First-principles data

rVV10 run on triclinic C₄H₅N₃O₂ in P1, uniaxially strained by -1% along [010] finished: hole mass (harmonic mean over directions) = 1.555 m_e, energy relative to the unstrained cell = 0.132 meV/atom, uniaxial stress, positive in tension = -0.436 GPa
DFT-PBEsol run on Ba2ScBiTi2O9 in Cmmm finished: formation energy = -2.92 eV/atom
DFT-HSE06 run on tetragonal Ta₂Re in I4/mmm finished: calculated band gap = 0.00 eV
DFT-PBEsol run on tetragonal Fe₂PtPdNi₂ in P4/mmm finished: lowest optical phonon at the zone centre (negative if imaginary) = 77.81 cm⁻¹
DFT-r2SCAN run on MgCu2SiTe4 in I-42m finished: formation energy = -0.35 eV/atom
DFT-PBEsol run on tetragonal La₂Au₃AlSn₄ in P4̄m2 finished: volume = 23.8 Å³/atom
DFT-PBEsol run on rhombohedral Pb₄SrTe₅ in R3̄m finished: calculated smallest direct gap = 0.889 eV
DFT-HSE06 run on rhombohedral InGa₆As₇ in R3m finished: calculated smallest direct gap = 0.958 eV
PET-OMat-S (machine-learned potential) run on orthorhombic Zr₂MoGe₆ in C222 finished: bulk modulus = 124 GPa
DFT-PBEsol run on orthorhombic V₂Co₃Ni₃ in Pmmm finished: density of states within about 0.2 eV of the Fermi level = 0.706 states/eV per atom, spin polarisation near the Fermi level = -38.98 %, largest spin moment on one atom = 0.302 μB
DFT-HSE06 run on Al3VC2P2 in P-3m1 finished: formation energy = -0.19 eV/atom
MACE-MPA-0 (machine-learned potential) run on cubic VNi₇ in Fm3̄m finished: bulk modulus = 217 GPa
MACE-MPA-0 (machine-learned potential) run on orthorhombic Cu₃VSe₂Te₂ in Cmm2, P1-type ordering finished: volume = 24.5 Å³/atom
DFT-r2SCAN run on Nb12InAl3 in Pmmm, -0.75% uniaxial strain along [010] finished: volume = 17.7 Å³/atom
DFT-PBEsol run on rhombohedral ordered CoGa₀.₇₅Al₀.₂₅ in R3̄m, P = 4.5 GPa finished: density of states within about 0.2 eV of the Fermi level = 0.622 states/eV per atom
DFT-r2SCAN run on monoclinic Ir₄Zn₃In₃ in P2/m finished: mean distance from the Zn site to its first shell of neighbours = 2.831 Å
r2SCAN+D3(BJ) run on tetragonal Cs₂GeCl₃Br in I4mm finished: formation energy = -1.74 eV/atom
DFT-r2SCAN run on tetragonal Cu₃SbTe₄ in I4̄2m finished: volume = 27.9 Å³/atom
DFT-PBEsol run on tetragonal FeCuGa₂ in P4/mmm, uniaxially strained by +2.4% along [001] finished: net magnetic moment = 0.40 μB/atom
vdW-DF3-opt1 run on tetragonal Sc₂Ag₂Cu₂InSn in P4̄m2 finished: volume = 17.4 Å³/atom
DFT-r2SCAN run on orthorhombic Nb₂WCo₄Ni in Pmmm finished: volume = 12.6 Å³/atom
DFT (LDA) run on orthorhombic manganese(IV) oxide in Pnnm finished: calculated band gap = 0.00 eV; vs experimental value: MnO2 (β, P42/mnm): band gap 0.26 eV
SG4 run on hexagonal Pd₅AuSn₃ in P6₃/mcm finished: calculated band gap = 0.00 eV
DFT-r2SCAN run on Mg2IrCuO6 in R3 finished: volume = 10.2 Å³/atom